Calculated properties

W<sub>2</sub>V<sub>2</sub>CN<sub>3</sub> [Pm]; r2SCAN; average DOS within approximately ±0.2 eV of the Fermi level: 0.379 states/eV per atom
ordered GaSb<sub>0.75</sub>As<sub>0.25</sub> [P3m1]; vdW-DF3-opt2; average DOS within approximately ±0.2 eV of the Fermi level: 0.040 states/eV per atom
CuNb<sub>2</sub>Sb<sub>3</sub> [P-4m2]; TM; average DOS within approximately ±0.2 eV of the Fermi level: 0.589 states/eV per atom
TaAl<sub>2</sub> [Cmcm]; LDA; average DOS within approximately ±0.2 eV of the Fermi level: 0.342 states/eV per atom
LaYPt<sub>2</sub> [Amm2]; r2SCAN+SOC; average DOS within approximately ±0.2 eV of the Fermi level: 0.645 states/eV per atom; average Fermi velocity: 4.593 10⁵ m/s
Ti<sub>2</sub>NbSi<sub>2</sub> [P4/mbm], +3% uniaxial strain along [110]; OFR2; average DOS within approximately ±0.2 eV of the Fermi level: 0.472 states/eV per atom; strain-induced change in total energy: 11.06 meV per atom; uniaxial stress (tension positive): 7.694 GPa
ZrMoN [P31m]; HISS; average DOS within approximately ±0.2 eV of the Fermi level: 0.267 states/eV per atom
Ta<sub>2</sub>Si<sub>3</sub>C<sub>4</sub>Ge [I-4m2]; MS-PBEl; average DOS within approximately ±0.2 eV of the Fermi level: 0.527 states/eV per atom
MgTi<sub>5</sub> [P-6m2], at 5 GPa; HSE03; average DOS within approximately ±0.2 eV of the Fermi level: 0.595 states/eV per atom
TaNi6In [P-6m2]; PBEsol; average DOS within approximately ±0.2 eV of the Fermi level: 0.436 states/eV per atom; Hill-averaged shear modulus G<sub>H</sub>: 80.37 GPa; E<sub>Hill</sub>: 214.3 GPa; C<sub>11</sub>: 335.4 GPa; C<sub>12</sub>: 164.8 GPa; C<sub>13</sub>: 136.3 GPa
CaScSb [P4/nmm]; r2SCAN+SOC; average DOS within approximately ±0.2 eV of the Fermi level: 0.838 states/eV per atom
Sr<sub>2</sub>HfAlO<sub>6</sub> [Fm-3m]; LDA; average DOS within approximately ±0.2 eV of the Fermi level: 0.462 states/eV per atom
Ta<sub>2</sub>AlCo<sub>5</sub> [C222], +1.2% uniaxial strain along [100]; PBEsol; average DOS within approximately ±0.2 eV of the Fermi level: 0.923 states/eV per atom; spin polarisation of the electronic states near the Fermi level: -27.10 %; maximum local spin moment: 0.802 μ_B; strain-induced change in total energy: 1.551 meV per atom; uniaxial stress (tension positive): 3.318 GPa
GaSb<sub>3</sub>STe<sub>5</sub> [R3m], at 2 GPa; HSE06; average DOS within approximately ±0.2 eV of the Fermi level: 0.069 states/eV per atom
SrZrCu<sub>2</sub>Zn<sub>2</sub> [P-3m1]; HSE06; average DOS within approximately ±0.2 eV of the Fermi level: 0.559 states/eV per atom
B<sub>4</sub>N<sub>2</sub>PAs [P3m1]; revTPSS; average DOS within approximately ±0.2 eV of the Fermi level: 0.072 states/eV per atom
Rh2Al3 [I4/mmm]; TM; average DOS within approximately ±0.2 eV of the Fermi level: 0.568 states/eV per atom
GeSiC [P3m1], at 6 GPa; r2SCAN; average DOS within approximately ±0.2 eV of the Fermi level: 0.175 states/eV per atom; Drude ħω_p (rms average over x, y and z): 4.462 eV; bare in-plane plasma frequency ω<sub>p</sub>,ab: 4.731 eV; Drude plasma frequency for light polarized along c: 3.868 eV; direction-averaged resistivity scaling figure of merit (ρ<sub>0λ</sub>): 19.74 10⁻¹⁶ Ω m²; ab-plane ρ × λ: 18.28 10⁻¹⁶ Ω m²
Zr2As [I4/mmm]; LAK; average DOS within approximately ±0.2 eV of the Fermi level: 0.568 states/eV per atom
PdInSn [P4<sub>2</sub>/mmc]; optB86b-vdW; average DOS within approximately ±0.2 eV of the Fermi level: 0.363 states/eV per atom
Ti<sub>7</sub>Ge [Pm-3]; r2SCAN; average DOS within approximately ±0.2 eV of the Fermi level: 1.492 states/eV per atom
LaRhSi [P4/nmm], on the lattice of CaRhSi; optPBE-vdW; average DOS within approximately ±0.2 eV of the Fermi level: 0.804 states/eV per atom
Sc2B [R-3m], on the lattice of Y2B; PBEsol+SOC; average DOS within approximately ±0.2 eV of the Fermi level: 1.024 states/eV per atom
VB<sub>4</sub> [Immm]; AM05; average DOS within approximately ±0.2 eV of the Fermi level: 0.306 states/eV per atom
RhTe<sub>5</sub> [Cmmm], at 1.5 GPa; r2SCAN-L; average DOS within approximately ±0.2 eV of the Fermi level: 0.471 states/eV per atom
NbTiSi [I4/mmm], on the lattice of ZrTiSi; optB88-vdW; average DOS within approximately ±0.2 eV of the Fermi level: 0.761 states/eV per atom
Ca<sub>4</sub>SnP [P4/mmm]; MS1; average DOS within approximately ±0.2 eV of the Fermi level: 0.396 states/eV per atom
VN2S6 [R3]; LDA (remark: doubtful: this method may have relaxed the cell to another structure than the given one); average DOS within approximately ±0.2 eV of the Fermi level: 0.392 states/eV per atom
tungsten digermanide [I4/mmm], +1% biaxial strain in the (001) plane; LDA; average DOS within approximately ±0.2 eV of the Fermi level: 0.268 states/eV per atom; average Fermi velocity: 4.472 10⁵ m/s; strain-induced change in total energy: 3.834 meV per atom; half-trace of the in-plane stress tensor (compression negative): 4.325 GPa
TiGe [P-6m2], on the lattice of SnGe; PBEsol; average DOS within approximately ±0.2 eV of the Fermi level: 0.966 states/eV per atom; spin polarisation of the electronic states near the Fermi level: 64.86 %; maximum local spin moment: 0.510 μ_B
V<sub>6</sub>Pd<sub>2</sub>CuAu [Amm2]; HSE06; average DOS within approximately ±0.2 eV of the Fermi level: 0.547 states/eV per atom
Hf<sub>5</sub>BN<sub>4</sub> [I4/m], at 6 GPa; HSE06; average DOS within approximately ±0.2 eV of the Fermi level: 0.208 states/eV per atom